r²SCAN predicts that PtCuAgO4 (space group C2/m) has a magnetic moment of 0.00 μB/atom.
r²SCAN gives IrAgBr2F4 (space group P-1) a magnetic moment of 0.00 μB/atom.
r²SCAN gives Ac3RuO9B (space group P63) a magnetic moment of 0.00 μB/atom.
r2SCAN+U gives NiRb3O3 (space group C2/m) a magnetic moment of 0.00 μB/atom.
r²SCAN predicts that Ca3La2Ir3O14 (space group C2/m) has a magnetic moment of 0.00 μB/atom.
r2SCAN+U gives Ba2MnTiO6 (space group Fm-3m) a magnetic moment of 0.00 μB/atom.
r²SCAN gives Ni14MnNb (space group P4/mmm) a magnetic moment of 0.69 μB/atom.
r²SCAN gives Zn6TiSc5 (space group Cmmm) a magnetic moment of 0.00 μB/atom.